DFT results

compound	symmetry	system	method	remark	indium-115 isotropic HFC constant [MHz]	axial hyperfine parameter b for indium-115 (with A∥ = a + 2b) [MHz]
bixbyite In₂O₃	No. 206	N–F complex (N_{O}–Fᵢ), charge -1, spin 1/2, about C1 symmetry, nucleus: In with 5 O at 2.12 to 2.27 Å and 1 F at 2.22 Å, 2.57 Å from the atom with the most spin	PBEsol on HSE06 geometries	a lower, rearranged state exists; the isotropic part lacks core polarization	-142	10.3
ZnGaInO₄	No. 10	Li–vacancy complex (Li_{Zn}–V_{O}), Ga and Zn ordered in rows, charge 0, spin 1/2, on the O site with 3 In and 1 Zn at a mean 2.12 Å, about Cs symmetry, nucleus: In with 5 O at 2.13 to 2.19 Å, with the most spin	PBEsol on HSE06 geometries	this charge is never the stable one; the isotropic part lacks core polarization	1198	26.0